Calculated properties

crystal & space group & system & method & remark & result & measured \\
\hline
Ca$_{4}$AsSbO & I4mm & (100) surface plane, 4.6 Å thick film & PBEsol & - & E$_{vac}$ − E$_{VBM}$ 2.74 eV & - \\
ordered W$_{0.5}$Mo$_{0.5}$Se$_{2}$ & Pmma & two-dimensional structure, 4-layer & LDA & - & E$_{vac}$ − E$_{VBM}$ 5.14 eV & - \\
CsCl-type IrAl & - & Ge on the Al site, on 1 of 16 sublattice sites & PBEsol & doubtful & D(E) averaged from about 0.4 eV below to about 0.4 eV above E$_{F}$ 0.354 states/eV per atom & - \\
ordered W$_{0.75}$Mo$_{0.25}$Se$_{1.5}$Te$_{0.5}$ & Pmm2 & I on the Te site, on 1 of 4 sublattice sites & MACE-MPA-0+D3(BJ) (machine-learned potential) & - & ΔE$_{sub}$ 0.14 eV & - \\
ordered SnS$_{1.75}$Se$_{0.25}$ & R3m & neutral interstitial S, 24-site supercell & PBE+D3 & - & computed largest E$_{g}$ near the Fermi energy 0.389 eV; computed energy gap between occupied and unoccupied states 0.389 eV & - \\
L10 PtZn & - & - & PET-OMAD-S (machine-learned potential) & - & enthalpy of formation -0.57 eV atom⁻¹ & - \\
zinc-blende cadmium(II) selenide & - & - & PET-MAD-S 1.6 (machine-learned potential) & - & enthalpy of formation -0.76 eV atom⁻¹ & CdSe (α, P63mc): formation enthalpy = -147.1 kJ/mol (298.15 K, third-law evaluation, Knudsen effusion vapour pressure) \\
Cd2SeTe & P3m1 & As substituting for Te, 1 in 9 & PBEsol & - & lattice constant a 4.410 angstrom; unit-cell parameter c 7.299 angstrom; ⟨d⟩ from the doped site to its 4 NNs 2.573 angstrom; atomic volume change ΔΩ/Ω$_{0}$ -1.401 % & - \\
SrNiO$_{2}$ & Cmcm & Fe on the Ni site, 25% Fe substitution & PBEsol & - & D(E) averaged from about 0.4 eV below to about 0.4 eV above E$_{F}$ 0.366 states/eV per atom; near-E$_{F}$ spin polarization -23.11 %; net spin magnetic moment per cell 3.977 Bohr magnetons; maximum spin magnetic moment on a single atom 2.349 Bohr magnetons & - \\
WVO$_{4}$ & P2$_{1}$ & - & LDA & doubtful: it includes the strain energy of another functional's geometry & enthalpy of formation -2.53 eV atom⁻¹ & - \\
ordered GaTe$_{0.5}$Se$_{0.5}$ & R3m & neutral Se vacancy, relative to the pure elements, supercell of 28 atoms & PBE+D3(BJ) & - & defect formation enthalpy ΔH$_{f}$ 3.17 eV & - \\
ordered Mg$_{0.5}$Hg$_{0.5}$Se$_{0.5}$Te$_{0.5}$ & R3m & I on the Te site (next to 3 Hg and 1 Mg), on 1 of 8 sublattice sites & PBEsol & - & ΔE$_{sub}$ -0.07 eV & - \\